| formula | symmetry | case | method | remark | result |
|---|---|---|---|---|---|
| Bi₃SbTe₆ | No. 166 | Te-site P, an ordered alloy, on the 6c site with 3 Bi neighbours at a mean 3.07 Å | HSE06 + a hydrogenic model with r2SCAN's band mass | spin-orbit coupling matters here, and is left out; this method missed its lab check | transition level above valence band (0/-1) 0.00 eV; transition level below conduction band (0/-1) 0.72 eV |
| 4H-silicon carbide | - | interstitial Ru atom, 4H polytype, charge +1, spin 1/2, about Cs symmetry, nucleus: Ru with 6 Si at 2.14 to 2.63 Å and 6 C at 2.19 to 2.35 Å, part of the defect and with the most spin | DD-PBE0 on HSE06 geometries | not checked against measurements | quadrupole coupling eQVzz/h of ¹⁰¹Ru -95.5 MHz |
| amorphous indium gallium zinc oxide with an atomic ratio of In:Ga:Zn = 3:2:1 | - | H atom (neighbours Ga at 1.64 Å (which has 4 O), Zn at 1.68 Å (3 O); nearest O at 2.43 and 2.59 Å) at an O vacancy holding one H (charge 0; as H on metal; the missing O was bonded to 1 In, 1 Ga and 2 Zn; nearest metals Zn at 1.9 Å, Ga at 1.9 Å, Zn at 2.4 Å, In at 2.4 Å and Ga at 2.6 Å) | r²SCAN | a learned potential made the glass; this form is never the stable one in HSE06 | net s spin on the atom (in its PAW sphere) 0.004 electrons |
| an O vacancy near the interface of orthorhombic Hf0.5Zr0.5O2(100) on amorphous Al2O3 | - | 2.3 Å into the amorphous Al2O3 from interface 1, total charge +1, reaction: H in the O vacancy → the vacancy + H on a nearby anion | r2SCAN + transition-state theory with a kT/h prefactor | one path at one site in one model; the products have a lower arrangement; not checked against measurements | log10 of the zero-point-corrected reverse rate per second (at 125 °C) 4.8; log10 of the zero-point-corrected reverse rate per second (at 400 °C) 8.3 |